Computed values

* zinc-blende SiGe(110) slab, hydrogen-terminated film, 11.9 Å thick: RPBE ionization potential 4.48 eV
* AlS, cadmium-on-aluminum substitution (Cd_Al) in a sheet, 1 out of 18: LDA (remark: doubtful) ionization potential 6.04 eV
* BiAgAsI(11-20) slab (R3m), 12.5-Å-thick slab: r2SCAN (remark: doubtful: the cells may differ in a second way, such as a distortion that only some of them made, so their differences needn't come from the stated change) ionization potential 4.98 eV
* HfZrS4 (I-4m2), (100) surface, 7.6 Å film: PBEsol ionization potential 5.77 eV
* Ge2TeSe (R3m), (11-20) surface, 6.1 Å film: PBE ionization potential 4.89 eV
* tetradymite-type Sb2SeTe2 (R-3m), sheet, 2 layers: LDA ionization potential 5.01 eV
* SnGe(11-20) slab (R-3m), hydrogen-terminated film, 8.6 Å thick: PBEsol ionization potential 4.48 eV
* GaAlP2 (P3m1), (11-20) surface, 3.9 Å film: PBE ionization potential 5.87 eV
* In2Si2O7(110) slab (C2/m), 10.4-Å-thick slab: LDA ionization potential 7.54 eV
* LiOH, neutral missing hydrogen atom (v_H) in a sheet, periodic cell with 24 atoms: HSE06@PBE (remark: doubtful) ionization potential 6.81 eV
* Mg4S2SeTe (P3m1), (11-20) surface, 4.2 Å film: PBE ionization potential 6.29 eV
* Bi3SbTe6 (Cm), free-standing 2D crystal, 2L: HSE06@PBE ionization potential 5.01 eV
* Te2GeO6 (P21/c), (010) surface, 13.7 Å film: PBEsol ionization potential 6.80 eV
* Ga4In2Se3S3, free-standing 2D crystal: HSE06 (remark: doubtful) ionization potential 6.53 eV
* Pb2SeTe (R-3m), (11-20) surface, 4.5 Å film: PBE ionization potential 4.80 eV
* W2S3Se (Cm), free-standing 2D crystal, 2L: vdW-DF-cx (remark: doubtful) ionization potential 5.65 eV